Formula & Case & Functional & Remark & log10(net TOF / s⁻¹) at 150 °C, without competing reactions & log10(net TOF / s⁻¹) at 250 °C, without competing reactions & log10(net TOF / s⁻¹) at 350 °C, without competing reactions \\
\hline
amorphous SiO$_2$ with 4.1 OH/nm² & reaction O-H* + HfCl4 → O-HfCl3* + HCl at a full inhibitor layer of pivalic acid (bound by tBuCOOH + OH* → C5H9O2* + H2O; 2.8 per nm²), less one molecule per cell,, 10 Pa gas pressure, 1.45 nm² cell & transition-state theory on ωB97M-V//r2SCAN+rVV10 & not checked against measurements; one patch of a glass that a learned potential made; the slab has a lower form; with estimated vibrations & 4.2 & 4.1 & 4.1 \\